Computed values

TiNbRu2 (space group P4/mmm) | PET-MAD-S 1.6 (machine-learned potential) | bulk modulus B: 169 GPa
Cd2Zn5O7 (space group R3m), on the lattice of Mg2Zn5O7 | GGA-PBE | mean nearest-neighbour distance: 1.960 Å | Cd-site bond length averaged over the 4 nearest neighbours: 2.130 Å
HfTiSi4 (space group Amm2), +1% uniaxial strain along [001] | SevenNet-0 (machine-learned potential) | average volume per atom: 15.6 A^3/atom
LiAlSn2O6 (space group R3, #146), under biaxial strain of -1.2% in the (0001) plane | rigid-ion Morse (force field) | average volume per atom: 10.4 A^3/atom
Eu2MoB2 (space group Pnma, #62) | PBE+U | largest local spin magnetic moment μ_spin: 6.730 μB
PbSnI4, two-dimensional structure | GGA-PBE | mean nearest-neighbour distance: 3.233 Å | separation of the outermost nuclei along the surface normal: 3.729 Å | unit-cell edge length a: 4.619 Å | b lattice parameter: 8.001 Å | I-site bond length averaged over the 3 nearest neighbours: 3.248 Å
SnSi7 (space group P3m1), +1% biaxial strain in the (0001) plane | rSCAN (remark: doubtful: the gap is so narrow that the bands may be crossed or inverted) | calculated minimum vertical band gap: 0.378 eV
L11 CuPt (space group R-3m, #166), with the lattice vectors of RhPt | GGA-PBE | density of states within about 0.2 eV of the Fermi energy: 0.448 states/eV per atom | mean magnitude of the group velocity on the Fermi surface: 7.254 10⁵ m/s